Calculated properties

DFT-PBEsol run on AgMnF₆ (R3̄, No. 148) (remark: doubtful: the cell is unstable against strain in DFT) finished: elastic constant C11 = 1.24 GPa, elastic constant C12 = 48.28 GPa, elastic constant C13 = 23.16 GPa, elastic constant C33 = 59.49 GPa, elastic constant C44 = -76.99 GPa